When a free-standing (001) film of 3 cation layers cut from polar orthorhombic (Pca21) ZrO2 (polar axis c, with 1 × (OH⁻ added on the positive face and H⁺ added on the negative face) per 27 Å² cell) is calculated with r²SCAN+rVV10 (remark: not checked against measurements; sensitive to the arrangement of H; the k-mesh can miss a band edge), the electron affinity of the P+ face measured from the bulk EC is 2.50 eV and the Eea relative to the bulk conduction-band edge (negatively polarised face) is 2.75 eV.

When a free-standing (011) film of 8 cation layers cut from polar orthorhombic (Pca21) HfO2 (polar axis c, at +1.5% biaxial strain, bare) is calculated with r²SCAN+rVV10 (remark: not checked against measurements; it may have no barrier to the lower form; only metastable; the k-mesh can miss a band edge), the electron affinity of the P+ face measured from the bulk EC is 0.48 eV and the Eea relative to the bulk conduction-band edge (negatively polarised face) is 2.20 eV.

When an isolated slab with 5 metal-atom layers built from bulk ferroelectric Pca21 Hf0.5Zr0.5O2 in the (111) orientation (polarization along the c axis, alternating Hf/Zr layers, coverage of 3 NH3 per 45 Å² on each surface) is calculated with r²SCAN+rVV10 (remark: not checked against measurements; sensitive to the arrangement of H; the k-mesh can miss a band edge), the electron affinity of the P+ face measured from the bulk EC is -0.61 eV and the Eea relative to the bulk conduction-band edge (negatively polarised face) is 0.72 eV.